- 3C-SiC [F-43m], interstitial Au, charge +1, no free-carrier scattering, 1e20 defects/cm³, 300 K, relaxation-time approximation: r2SCAN + T-matrix and Boltzmann transport (remark: this method missed its lab check on dopants that give free carriers; the defect's scattering is probably a little low) upper cutoff frequency for 50% of the cumulative phonon thermal conductivity 5.4 THz, phonon mean free path (MFP) at which cumulative κ reaches 50% of the total 130 nm